Simulation summary

Si(111) terminated with one H per outermost Si atom, etch step I(g) → I (on its neighbour Si), with the surface's Si-Si parted (the first reaction of I• near the Si-Si back bond of (*Si)SiI3; once the site has reacted with 2 HI), periodic surface cell, 1.15 nm² in area; r2SCAN+rVV10 (remark: its electronic state is in doubt); bond length of the newly formed Si–I bond in the product state: 2.51 angstrom